{"compound": "glassy Hf0.63Ta0.19Y0.12Si0.06O2.035", "method": "DFT-r2SCAN", "remark": "a learned potential made the glass", "static dielectric constant": 18.198}
{"compound": "glassy As34Ge23S19.4Se23.6", "method": "DFT-HSE06", "remark": "a learned potential made the glass", "computed gap without tail states [eV]": 1.933}